When rhombohedral Zn4BeS3Te2 (R3m) is calculated with PET-OMat-S (machine-learned potential) (remark: without LO-TO splitting), the highest-frequency Γ mode without LO–TO splitting is 492 cm-1.